Calculated properties

r2SCAN+D3(BJ) predicts that La2SnI2 in R-3m has a V/N of 40 Å³/atom.
revTPSS predicts that BeCaO2 in I-42d (+1.5% biaxial strain in the (001) plane) has a V/N of 10 Å³/atom.
r2SCAN predicts that Ga2AlN2P in Imm2 (-0.5% biaxial strain in the (010) plane) has a V/N of 14 Å³/atom.
LDA predicts that C3I3N3 in R-3c (P = 1.5 GPa) has a V/N of 18 Å³/atom.